Calculated properties

vdW-DF-cx run on LiCu7O4 (space group C2/m) (remark: doubtful: it includes the strain energy of another functional's geometry) finished: energy of formation = -0.56 eV/atom
PET-OMat-S (machine-learned potential) run on SrMg2Au2Al2 (space group R-3m) finished: volume = 22.7 Å³/atom
rev-vdW-DF2 run on WInOCl4 (space group C2/m) finished: energy of formation = -1.28 eV/atom
HSE03 run on HfZr2CrC4 (space group P1), chemically ordered, P1 finished: theoretical band gap = 0.00 eV